When Ga₄GeSb₂Se in I4̄2m is calculated with HSE06 with spin-orbit coupling, the HSE06 band gap including spin–orbit coupling is 0.52 eV and the signed inversion gap at the HSE06 level (positive if normal, negative if inverted) is 0.59 eV.
When Cd₃SSe₂ in Cc is calculated with HSE06 with spin-orbit coupling, the HSE06 band gap including spin–orbit coupling is 1.59 eV.
We ran HSE06 with spin-orbit coupling on monoclinic GaTe in C2/m and found that its HSE06 band gap including spin–orbit coupling is 1.62 eV and its signed inversion gap at the HSE06 level (positive if normal, negative if inverted) is 1.65 eV.
We ran HSE06 with spin-orbit coupling on orthorhombic distrontium germanide in Pnma and found that its HSE06 band gap including spin–orbit coupling is 0.78 eV and its signed inversion gap at the HSE06 level (positive if normal, negative if inverted) is 0.86 eV.
We ran HSE06 with spin-orbit coupling on Be₂Te₃Zn in Imm2 and found that its HSE06 band gap including spin–orbit coupling is 2.39 eV.